First-principles data

Y2CI2 in R-3m by rev-vdW-DF2 => average volume per atom 26.7 Å3/atom
BePd2Si in Fm-3m, #225 by r²SCAN => average volume per atom 12.5 Å3/atom
double perovskite IrYBa2O6 by r²SCAN => average volume per atom 14.6 Å3/atom
AgRaTeF in P4/nmm, #129 by r²SCAN+rVV10 => average volume per atom 25.8 Å3/atom